First-principles data

With r²SCAN, we obtain for a Zn atom (bonded to 4 O; 3.12 Å from the defect) at interstitial H (charge +1; as a hydroxyl; nearest metals Zn at 2.3 Å, Zn at 2.5 Å, Ga at 2.6 Å, Zn at 2.8 Å and Ga at 2.9 Å) in amorphous Ga-Zn oxide (Ga:Zn = 1:2) (remark: not checked against measurements; a learned potential made the glass; includes a lasting rearrangement of the glass; without the cell's charged background, about 0.2 eV higher per unit of positive charge; with the core hole its sign may differ) a Zn 1s binding energy shift in the initial-state approximation, relative to the Zn mean in the pristine film of -0.27 eV and a change in the atom's initial-state Zn 1s binding energy on introducing the defect of -0.11 eV.

With r²SCAN, we obtain for a Zn atom (bonded to 4 O; 3.56 Å from the defect) at interstitial H (charge -1; as H on metal; nearest metals Ga at 1.7 Å, Zn at 1.7 Å, Zn at 2.7 Å, Ga at 3.3 Å and Ga at 3.3 Å) in amorphous InGaZnO4 (a-InGaZnO4) (remark: not checked against measurements; a learned potential made the glass; usually not the lowest form at this charge; includes a lasting rearrangement of the glass; without the cell's charged background, about 0.2 eV higher per unit of positive charge; with the core hole its sign may differ) a Zn 1s binding energy shift in the initial-state approximation, relative to the Zn mean in the pristine film of -0.09 eV and a change in the atom's initial-state Zn 1s binding energy on introducing the defect of 0.07 eV.

With r²SCAN, we obtain for a Zn atom (bonded to 5 O; to 4 O without the defect; 3.98 Å from the defect) at interstitial H (charge -1; as H on metal; nearest metals In at 1.9 Å, In at 2.1 Å, Ga at 2.3 Å, Ga at 2.6 Å and In at 2.8 Å) in amorphous multicomponent oxide with In, Ga and Zn cations in a mole ratio of 10:1:1 (remark: not checked against measurements; a learned potential made the glass; usually not the lowest form at this charge; without the cell's charged background, about 0.2 eV higher per unit of positive charge; with the core hole its sign may differ) a Zn 1s binding energy shift in the initial-state approximation, relative to the Zn mean in the pristine film of 0.00 eV and a change in the atom's initial-state Zn 1s binding energy on introducing the defect of -0.06 eV.

With r²SCAN, we obtain for a Zn atom (bonded to 4 O; 3.99 Å from the defect) at interstitial H (charge -1; as H on metal; nearest metals Zn at 1.6 Å, Zn at 1.6 Å, In at 2.9 Å, In at 2.9 Å and In at 3.2 Å) in amorphous In-Zn oxide (In:Zn = 1:1) (remark: not checked against measurements; a learned potential made the glass; usually not the lowest form at this charge; includes a lasting rearrangement of the glass; without the cell's charged background, about 0.2 eV higher per unit of positive charge; with the core hole its sign may differ) a Zn 1s binding energy shift in the initial-state approximation, relative to the Zn mean in the pristine film of 0.01 eV and a change in the atom's initial-state Zn 1s binding energy on introducing the defect of -0.06 eV.

Calculations on a Zn atom (bonded to 5 O; 3.82 Å from the defect) at an O vacancy (charge +2; the missing O was bonded to 2 In and 2 Zn; nearest metals In at 2.0 Å, In at 2.2 Å, Zn at 2.6 Å, Zn at 2.9 Å and Zn at 3.1 Å) in amorphous multicomponent oxide with In, Ga and Zn cations in a mole ratio of 3:1:1 with r²SCAN (remark: not checked against measurements; a learned potential made the glass; includes a lasting rearrangement of the glass; without the cell's charged background, about 0.2 eV higher per unit of positive charge; with the core hole its sign may differ) yield a Zn 1s binding energy shift in the initial-state approximation, relative to the Zn mean in the pristine film of -0.22 eV and a change in the atom's initial-state Zn 1s binding energy on introducing the defect of 0.14 eV.

Calculations on a Zn atom (bonded to 4 O; 2.73 Å from the defect) at an O vacancy holding two H (charge +2; as one H on metal and a hydroxyl; the missing O was bonded to 1 In and 3 Zn; nearest metals Zn at 1.7 Å, In at 1.9 Å, Zn at 2.2 Å, Zn at 2.7 Å and In at 3.3 Å) in amorphous In-Zn oxide (In:Zn = 1:2) with r²SCAN (remark: not checked against measurements; a learned potential made the glass; without the cell's charged background, about 0.2 eV higher per unit of positive charge; with the core hole its sign may differ) yield a Zn 1s binding energy shift in the initial-state approximation, relative to the Zn mean in the pristine film of 0.28 eV and a change in the atom's initial-state Zn 1s binding energy on introducing the defect of 0.14 eV.

Calculations on a Zn atom (bonded to 4 O; 2.70 Å from the defect) at interstitial H (charge +1; as a hydroxyl; nearest metals In at 2.7 Å, Zn at 2.7 Å, In at 2.8 Å, In at 2.9 Å and In at 3.2 Å) in a-In-Zn-O (cation ratio In:Zn = 5:1) with r²SCAN (remark: not checked against measurements; a learned potential made the glass; includes a lasting rearrangement of the glass; without the cell's charged background, about 0.2 eV higher per unit of positive charge; with the core hole its sign may differ) yield a Zn 1s binding energy shift in the initial-state approximation, relative to the Zn mean in the pristine film of 0.30 eV and a change in the atom's initial-state Zn 1s binding energy on introducing the defect of 0.25 eV.

With r²SCAN, we obtain for a Zn atom (bonded to 4 O; 2.09 Å from the defect) at an O vacancy (charge 0; the missing O was bonded to 1 Ga and 2 Zn; nearest metals Zn at 1.6 Å, Ga at 1.6 Å, Zn at 2.1 Å, Zn at 3.3 Å and Ga at 3.3 Å) in amorphous multicomponent oxide with In, Ga and Zn cations in a mole ratio of 1:1:2 (remark: not checked against measurements; a learned potential made the glass; includes a lasting rearrangement of the glass; with the core hole its sign may differ) a Zn 1s binding energy shift in the initial-state approximation, relative to the Zn mean in the pristine film of 0.61 eV and a change in the atom's initial-state Zn 1s binding energy on introducing the defect of 0.57 eV.

Calculations on a Zn atom (bonded to 4 O; to 5 O without the defect; 3.92 Å from the defect) at an O vacancy (charge 0; the missing O was bonded to 2 Ga and 1 Zn; nearest metals Ga at 1.5 Å, Ga at 1.5 Å, Zn at 2.1 Å, Zn at 3.0 Å and Zn at 3.4 Å) in a-Ga-Zn-O (cation ratio Ga:Zn = 1:5) with r²SCAN (remark: not checked against measurements; a learned potential made the glass; with the core hole its sign may differ) yield a Zn 1s binding energy shift in the initial-state approximation, relative to the Zn mean in the pristine film of 0.19 eV and a change in the atom's initial-state Zn 1s binding energy on introducing the defect of -0.09 eV.

With r²SCAN, we obtain for a Zn atom (bonded to 4 O and 1 H; to 4 O without the defect; 1.80 Å from the defect) at an O vacancy holding one H (charge +1; as H on metal; the missing O was bonded to 2 In and 1 Zn; nearest metals Zn at 1.8 Å, In at 2.1 Å, In at 2.6 Å, In at 3.7 Å and Zn at 3.8 Å) in amorphous In-Zn oxide (In:Zn = 2:1) (remark: not checked against measurements; a learned potential made the glass; includes a lasting rearrangement of the glass; without the cell's charged background, about 0.2 eV higher per unit of positive charge; with the core hole its sign may differ) a Zn 1s binding energy shift in the initial-state approximation, relative to the Zn mean in the pristine film of 0.54 eV and a change in the atom's initial-state Zn 1s binding energy on introducing the defect of 0.48 eV.

Calculations on a Zn atom (bonded to 5 O; 2.66 Å from the defect) at an O vacancy holding two H (charge +2; as one H on metal and a hydroxyl; the missing O was bonded to 3 Ga and 1 Zn; nearest metals Ga at 1.8 Å, Ga at 2.0 Å, Ga at 2.4 Å, Zn at 2.7 Å and Ga at 3.5 Å) in amorphous In-Ga-Zn oxide (In:Ga:Zn = 1:4:1) with r²SCAN (remark: not checked against measurements; a learned potential made the glass; without the cell's charged background, about 0.2 eV higher per unit of positive charge; with the core hole its sign may differ) yield a Zn 1s binding energy shift in the initial-state approximation, relative to the Zn mean in the pristine film of 0.48 eV and a change in the atom's initial-state Zn 1s binding energy on introducing the defect of 0.18 eV.

With r²SCAN, we obtain for a Zn atom (bonded to 4 O; 3.71 Å from the defect) at an O vacancy (charge +2; the missing O was bonded to 1 In and 3 Zn; nearest metals Zn at 2.4 Å, In at 2.4 Å, Zn at 2.5 Å, Zn at 2.7 Å and Zn at 2.9 Å) in a-In-Zn-O (cation ratio In:Zn = 1:3) (remark: not checked against measurements; a learned potential made the glass; without the cell's charged background, about 0.2 eV higher per unit of positive charge; with the core hole its sign may differ) a Zn 1s binding energy shift in the initial-state approximation, relative to the Zn mean in the pristine film of -0.20 eV and a change in the atom's initial-state Zn 1s binding energy on introducing the defect of 0.12 eV.

Calculations on a Zn atom (neighbours O at 1.94, 2.05, 2.16 and 2.19 Å; H at 1.66 Å; nearest metal In at 3.09 Å; 1.66 Å from the defect) at an O vacancy holding one H (charge -1; as H on metal; the missing O was bonded to 1 In, 1 Ga and 1 Zn; nearest metals Ga at 1.5 Å, In at 1.8 Å, Zn at 2.1 Å, In at 3.6 Å and In at 3.6 Å) in amorphous In-Ga-Zn oxide (In:Ga:Zn = 2:1:1) with r²SCAN (remark: not checked against measurements; a learned potential made the glass; it may ionize in a larger cell; metals trap two of the electrons, and in HSE06 such forms are almost never as stable as charge +1; without the cell's charged background, about 0.2 eV higher per unit of positive charge; with the core hole its sign may differ) yield a Zn 1s binding energy shift in the initial-state approximation, relative to the Zn mean in the pristine film of 0.23 eV and a change in the atom's initial-state Zn 1s binding energy on introducing the defect of 0.52 eV.

Calculations on a Zn atom (bonded to 4 O; to 3 O without the defect; 3.71 Å from the defect) at interstitial H (charge -1; as H on metal; nearest metals Zn at 1.7 Å, Zn at 1.7 Å, Zn at 1.7 Å, Zn at 3.3 Å and Zn at 3.4 Å) in a-In-Zn-O (cation ratio In:Zn = 1:5) with r²SCAN (remark: not checked against measurements; a learned potential made the glass; usually not the lowest form at this charge; without the cell's charged background, about 0.2 eV higher per unit of positive charge; with the core hole its sign may differ) yield a Zn 1s binding energy shift in the initial-state approximation, relative to the Zn mean in the pristine film of 0.00 eV and a change in the atom's initial-state Zn 1s binding energy on introducing the defect of -0.45 eV.

Calculations on a Zn atom (bonded to 4 O; 3.22 Å from the defect) at an O vacancy holding one H (charge -1; as H on metal; the missing O was bonded to 1 Ga and 2 Zn; nearest metals Ga at 1.6 Å, Zn at 1.7 Å, Zn at 2.3 Å, Zn at 3.1 Å and Zn at 3.2 Å) in amorphous multicomponent oxide with In, Ga and Zn cations in a mole ratio of 1:1:4 with r²SCAN (remark: not checked against measurements; a learned potential made the glass; metals trap two of the electrons, and in HSE06 such forms are almost never as stable as charge +1; without the cell's charged background, about 0.2 eV higher per unit of positive charge; with the core hole its sign may differ) yield a Zn 1s binding energy shift in the initial-state approximation, relative to the Zn mean in the pristine film of 0.24 eV and a change in the atom's initial-state Zn 1s binding energy on introducing the defect of 0.03 eV.

With r²SCAN, we obtain for a Zn atom (bonded to 4 O; to 5 O without the defect; 2.68 Å from the defect) at an O vacancy with one H 2.7 Å away (charge -1; as H on metal; the missing O was bonded to 2 In and 2 Zn; the metals nearest to the vacant site are In at 1.7 Å, Zn at 1.9 Å, In at 2.0 Å, Zn at 2.7 Å and Ga at 3.6 Å) in amorphous multicomponent oxide with In, Ga and Zn cations in a mole ratio of 5:1:6 (remark: not checked against measurements; a learned potential made the glass; it may ionize in a larger cell; metals trap two of the electrons, and in HSE06 such forms are almost never as stable as charge +1; without the cell's charged background, about 0.2 eV higher per unit of positive charge; with the core hole its sign may differ) a Zn 1s binding energy shift in the initial-state approximation, relative to the Zn mean in the pristine film of 0.15 eV and a change in the atom's initial-state Zn 1s binding energy on introducing the defect of 0.12 eV.